Compound	Space group	System	Functional	Result	measured
2H-molybdenum(IV) telluride	-	-	G0W0 with spin-orbit coupling	calculated energy band gap 1.07 eV	band gap 1.0 eV (2H, bulk, indirect)
HfZr₂	Cmcm, #63	(010) surface	r2SCAN meta-GGA	work function 3.77 eV	-
YCd(OH)3Cl2	P21/m	-	HSE06+D3	atomic volume 14.0 Å³ per atom	-
CsPd2P4	I4/mmm	-	r2SCAN meta-GGA	atomic volume 20.6 Å³ per atom	-